DFT results

Q: What does r2SCAN+rVV10 give for Tl3Pu2ZrS6 (C2/m)?
A: The closest Zr–S contact distance is 2.60 angstrom, the closest Pu–S contact distance is 2.79 angstrom and the closest Tl–S contact distance is 3.16 angstrom.

Task: estimate the r2SCAN+rVV10 result for SrPdCl6 (R-3m).
Answer: closest Pd–Cl contact distance 2.32 angstrom and closest Sr–Cl contact distance 3.06 angstrom

Q: What does r2SCAN give for CeGdZn2As2O2 (P4mm)?
A: The closest Gd–O contact distance is 2.29 angstrom, the closest Ce–O contact distance is 2.35 angstrom and the closest Zn–As contact distance is 2.55 angstrom.

Q: What does r2SCAN give for Co3GaAl2 (P4/mmm, no. 123)?
A: The closest Co–Al contact distance is 2.46 angstrom and the closest Co–Ga contact distance is 2.46 angstrom.

Task: estimate the r2SCAN+U result for BaSrMn2O5 (P4/mmm, no. 123).
Answer: closest Mn–O contact distance 1.95 angstrom, closest Sr–O contact distance 2.57 angstrom and closest Ba–O contact distance 2.73 angstrom

Q: What does r2SCAN give for NbW4Mo3 (Pmmm, no. 47)?
A: The closest W–Mo contact distance is 2.72 angstrom and the closest Nb–W contact distance is 2.75 angstrom.

Task: estimate the r2SCAN result for YIr2Ge2 (P4/nmm).
Answer: closest Ir–Ge contact distance 2.40 angstrom and closest Y–Ir contact distance 3.20 angstrom

Task: estimate the r2SCAN+U result for MgV6O14(OH)2·2H2O (P1).
Answer: closest O–H contact distance 0.97 angstrom, closest V–O contact distance 1.60 angstrom and closest Mg–O contact distance 2.05 angstrom

Q: What does r2SCAN give for Ca5La (Amm2, no. 38)?
A: The closest Ca–Ca contact distance is 3.87 angstrom and the closest La–La contact distance is 3.87 angstrom.

Q: What does r2SCAN give for RuRhInSn (Pmmm, no. 47)?
A: The closest Rh–In contact distance is 2.77 angstrom and the closest Ru–Sn contact distance is 2.77 angstrom.

Q: What does r2SCAN give for Fe2ZrAl (Fm-3m, no. 225)?
A: The closest Fe–Al contact distance is 2.68 angstrom and the closest Fe–Zr contact distance is 2.68 angstrom.

Task: estimate the r2SCAN+rVV10 result for Na2BeBr4 (Pnma, no. 62).
Answer: closest Be–Br contact distance 2.17 angstrom and closest Na–Br contact distance 2.87 angstrom

Task: estimate the r2SCAN result for LaScIr (P4/nmm, no. 129).
Answer: closest La–Ir contact distance 2.70 angstrom and closest Sc–Ir contact distance 2.75 angstrom

Task: estimate the r2SCAN result for Sc2MgFeC (P4/mmm, no. 123).
Answer: closest Fe–C contact distance 1.87 angstrom, closest Sc–C contact distance 2.33 angstrom and closest Sc–Mg contact distance 2.99 angstrom

Q: What does r2SCAN give for Rb3TcH8 (I-42m, no. 121)?
A: The closest Tc–H contact distance is 1.68 angstrom and the closest Rb–H contact distance is 2.77 angstrom.

Task: estimate the r2SCAN result for potassium persulfate (K2S2O8) (P-1, no. 2).
Answer: closest S–O contact distance 1.44 angstrom, closest O–O contact distance 1.49 angstrom and closest K–O contact distance 2.74 angstrom

Task: estimate the r2SCAN result for GdAsO (Imm2, no. 44).
Answer: closest Gd–O contact distance 2.28 angstrom and closest As–As contact distance 2.56 angstrom

Q: What does r2SCAN give for YVMnGe2 (I-4m2, no. 119)?
A: The closest Ge–Ge contact distance is 2.49 angstrom, the closest Mn–Ge contact distance is 2.53 angstrom, the closest V–Ge contact distance is 2.53 angstrom and the closest Y–Ge contact distance is 3.11 angstrom.

Q: What does r2SCAN+U give for KCe2Cl4F3 (Cmmm, no. 65)?
A: The closest Ce–F contact distance is 2.28 angstrom, the closest Ce–Cl contact distance is 2.86 angstrom and the closest K–Cl contact distance is 3.30 angstrom.

Task: estimate the r2SCAN+rVV10 result for Cs2NbCl4F2 (C2/m, no. 12).
Answer: closest Nb–F contact distance 1.91 angstrom, closest Nb–Cl contact distance 2.46 angstrom and closest Cs–F contact distance 3.24 angstrom

Q: What does r2SCAN give for NaZnBe2F8 (C2/m)?
A: The closest Be–F contact distance is 1.53 angstrom, the closest Zn–F contact distance is 1.90 angstrom and the closest Na–F contact distance is 2.26 angstrom.

Q: What does r2SCAN+rVV10 give for TlSe3 (Aea2)?
A: The closest Se–Se contact distance is 2.33 angstrom and the closest Tl–Se contact distance is 3.07 angstrom.

Q: What does r2SCAN+rVV10 give for lithium tetraselenophosphate (Li3PSe4) (P-43m, no. 215)?
A: The closest P–Se contact distance is 2.21 angstrom and the closest Li–Se contact distance is 2.56 angstrom.

Task: estimate the r2SCAN result for V2Fe3Ge (P63/mmc, no. 194).
Answer: closest Fe–Fe contact distance 2.30 angstrom, closest Fe–Ge contact distance 2.44 angstrom and closest V–Ge contact distance 2.79 angstrom